First-principles data

Cs2LiCuTe2 (space group No. 49), (010) surface plane
functional: DD-RSH-CAM, as a correction to r²SCAN+rVV10
ionisation energy by DD-RSH-CAM: 2.38 eV
electron affinity by DD-RSH-CAM: -0.24 eV